rhombohedral ordered ScGa0.5Al1.5 (space group R-3m) by PET-MAD-S 1.6 (machine-learned potential) → energy of formation -0.56 eV/atom
tetragonal AgAuGa2Zr8 (space group P422) by WC (remark: doubtful: it includes the strain energy of another functional's geometry) → energy of formation -0.32 eV/atom